Calculated properties

r2SCAN gives monoclinic BaGa₃SbO₅ (C2) a crystallographic density D_x of 5.61 g/cm3, an energy above the convex hull of competing phases of 58 meV/atom, a cohesive energy (E_coh) of 4.76 eV atom⁻¹ and a density of states at the Fermi level of 0.06 per eV per atom.

r2SCAN+rVV10 predicts that tetragonal MgNi₄S₅ (I4/mmm) has a crystallographic density D_x of 3.70 g/cm3, an energy above the convex hull of competing phases of 266 meV/atom, a cohesive energy (E_coh) of 4.16 eV atom⁻¹ and a density of states at the Fermi level of 0.90 per eV per atom.

r2SCAN predicts that rhombohedral CeBi₃Ir₄O₁₄ (R3̄m) has a crystallographic density D_x of 10.61 g/cm3, an energy above the convex hull of competing phases of 32 meV/atom, a cohesive energy (E_coh) of 5.00 eV atom⁻¹ and a density of states at the Fermi level of 0.37 per eV per atom.

r2SCAN+rVV10 predicts that cubic Be₇C₂N₂ (Fd3̄m) has a crystallographic density D_x of 2.60 g/cm3, an energy above the convex hull of competing phases of 82 meV/atom and a cohesive energy (E_coh) of 5.40 eV atom⁻¹.

r2SCAN predicts that rhombohedral LiCa₆Ni₃O₁₂ (R3̄) has a crystallographic density D_x of 4.18 g/cm3, an energy above the convex hull of competing phases of 8 meV/atom and a cohesive energy (E_coh) of 5.15 eV atom⁻¹.

r2SCAN gives triclinic NaOsSb₂ (P1̄) (no spin) a crystallographic density D_x of 8.02 g/cm3, a cohesive energy (E_coh) of 3.73 eV atom⁻¹ and a density of states at the Fermi level of 0.15 per eV per atom.

r2SCAN gives tetragonal FeCoGa₂ (P4/mmm) a crystallographic density D_x of 8.75 g/cm3, an energy above the convex hull of competing phases of 128 meV/atom, a cohesive energy (E_coh) of 3.83 eV atom⁻¹ and a density of states at the Fermi level of 0.34 per eV per atom.

r2SCAN gives Si6B7P7H36 (C2) a crystallographic density D_x of 0.30 g/cm3, an energy above the convex hull of competing phases of 34 meV/atom and a cohesive energy (E_coh) of 3.30 eV atom⁻¹.

r2SCAN+rVV10 gives orthorhombic Pb₃Se₄ (I2₁2₁2₁) a crystallographic density D_x of 7.86 g/cm3, an energy above the convex hull of competing phases of 167 meV/atom, a cohesive energy (E_coh) of 3.28 eV atom⁻¹ and a density of states at the Fermi level of 0.10 per eV per atom.

r2SCAN predicts that Li4Ga3AlGe4 (P63mc) has a crystallographic density D_x of 4.47 g/cm3, an energy above the convex hull of competing phases of 21 meV/atom, a cohesive energy (E_coh) of 3.14 eV atom⁻¹ and a density of states at the Fermi level of 0.01 per eV per atom.

r2SCAN+rVV10 gives tetragonal BaGeBi₂ (I4̄2d) a crystallographic density D_x of 7.28 g/cm3, an energy above the convex hull of competing phases of 228 meV/atom, a cohesive energy (E_coh) of 3.23 eV atom⁻¹ and a density of states at the Fermi level of 0.20 per eV per atom.

r2SCAN+rVV10 gives triclinic La₂SbO₅ (P1̄) a crystallographic density D_x of 6.29 g/cm3, an energy above the convex hull of competing phases of 74 meV/atom and a cohesive energy (E_coh) of 6.17 eV atom⁻¹.